DFT results

## FeRbCs2Cl6 (Fm-3m)
HSE06 results
computed band gap Eg: 3.41 eV